Compound	Space group	System	Method	Remark	net magnetic moment of the simulation cell (spin only) [μB]	max. atomic spin moment m_s [μB]
rhombohedral Pt2LiS3	R-3m	cobalt-on-platinum substitution (CoPt) (4-fold site), 12.5% Co-doped	AM05	-	1	0.938
GeBi2Sb2Te7	P3m1	Ti substituting for Sb (site 2 of 2), 1 in 6	LDA	-	0.992	0.654
SnGeO4	Cmmm	neutral Ge vacancy, 24-atom cell	RPBE	-	4	0.477
cubic ordered Na3OBr0.5Cl0.5	Fm-3m	neutral bromine vacancy (VBr), periodic cell with 40 atoms	r2SCAN	-	1	0.016
hexagonal ordered Sn0.5Si0.5C	P6_3mc	bismuth-on-tin substitution (BiSn), 12.5% Bi-doped	PBE0	doubtful	0.500	0.153
ferroelectric LiTaO3	R3c	neutral Ta vacancy, 40-atom cell	PBE	-	5	0.847
tetragonal CuNaO	I4/mmm	neutral copper vacancy (VCu), periodic cell with 36 atoms	PBE+D3(BJ)	-	0.984	0.159
orthorhombic ordered Sc0.5Ga0.5N	Pmmn	neutral gallium vacancy (VGa), periodic cell with 32 atoms	r2SCAN	doubtful: the moment doesn't fit the electron count, so bands are partly filled on this k-mesh	2.294	0.268
cubic ZnLiP	F-43m	neutral lithium vacancy (VLi), periodic cell with 24 atoms	LDA	doubtful	0.319	0.021
monoclinic Ge2SiN4	Cc	neutral germanium vacancy (VGe) (site 1 of 2), periodic cell with 28 atoms	PW91	-	4	0.646
monoclinic GeSi2N4	Pm	carbon-on-nitrogen substitution (CN) (site 4 of 8), 4.17% C-doped	PBEsol	-	1	0.371
triclinic InScSiGeO7	P1	phosphorus-on-oxygen substitution (PO) (site 2 of 7), substituted fraction x = 1/21	r2SCAN	-	1	0.354
ZnO	I4/mmm	Fe substituting for Zn, under -0.8% of biaxial strain in the (001) plane, 25% Fe	PBE	-	4.035	3.502
orthorhombic TiSr2O4	Fmmm	neutral titanium vacancy (VTi), -2% biaxial strain in the (110) plane of the ordered structure, 35-atom supercell	PBE	-	4	0.532
proustite (Ag3AsS3)	-	silicon-on-arsenic substitution (SiAs), substituted fraction x = 1/4	PBEsol	-	0.919	0.114
tetragonal ordered PbHf0.5Ti0.5O3	P4mm	antimony-on-lead substitution (SbPb), substituted fraction x = 1/8	optB88-vdW	doubtful: the moment doesn't fit the electron count, so bands are partly filled on this k-mesh	0.706	0.184
skutterudite CoAs3	Im-3	neutral arsenic vacancy (VAs), periodic cell with 32 atoms	r2SCAN	-	1.018	0.615
monoclinic Al3B5N8	Cm	germanium-on-aluminum substitution (GeAl) (site 1 of 3), substituted fraction x = 1/6	PBE	-	0.994	0.477
Al2PAs	P3m1	neutral As vacancy (site 3 of 3), 48-atom cell	AM05	doubtful: the moment doesn't fit the electron count, so bands are partly filled on this k-mesh	0.778	0.055
cubic ZrMnF6	Fm-3m	neutral hydrogen interstitial (H_i), periodic cell with 32 atoms	PBEsol	-	21	4.570
rhombohedral ordered Ga0.5Al0.5P	R3m	neutral gallium-on-phosphorus antisite (GaP) (next to 1 Al and 3 Ga), periodic cell with 28 atoms	rSCAN	-	1.977	0.242
tetragonal ordered Zr0.5Hf0.5O2	P-4m2	scandium-on-hafnium substitution (ScHf), substituted fraction x = 1/4	PBEsol	doubtful	0.249	0.018
S	P3121	Bi substituting for S, 1 in 27	PBEsol+D3	-	1	0.273
rhombohedral ZnK4AsP	R3m	aluminum-on-zinc substitution (AlZn), substituted fraction x = 1/4	r2SCAN+rVV10	doubtful: the moment doesn't fit the electron count, so bands are partly filled on this k-mesh	0.750	0.033
triclinic B3C6PN2	P1	oxygen-on-nitrogen substitution (ON) (site 2 of 2), substituted fraction x = 1/8	PBEsol	-	1	0.226
tetragonal ordered Ba0.5Sr0.5TiO3	I4mm	nitrogen-on-oxygen substitution (NO) (site 2 of 2), 16.7% N-doped	PW91	-	1	0.663
trigonal SnHfS4	P3m1	chlorine-on-sulfur substitution (ClS) (site 3 of 4), substituted fraction x = 1/16	LDA	doubtful	0.290	0.042
tetragonal AuRbO	I4/mmm	fluorine-on-oxygen substitution (FO), 25% F-doped	PBEsol	-	1	0.143
Ba2BiTaO6	Pm	neutral H interstitial, 30-atom cell	rev-vdW-DF2	doubtful: the moment doesn't fit the electron count, so bands are partly filled on this k-mesh	0.666	0.142
orthorhombic Ti2PbSrO6	Pmm2	nitrogen-on-oxygen substitution (NO) (site 4 of 4), 8.33% N-doped	PBE	-	1	0.530
rhombohedral CrLiSSe	R3m	neutral native lithium interstitial (Li_i), periodic cell with 28 atoms	WC	-	21.96	2.880
zinc-blende ScN	F-43m	magnesium-on-scandium substitution (MgSc), 3.7% Mg-doped	PBEsol	-	0.990	0.065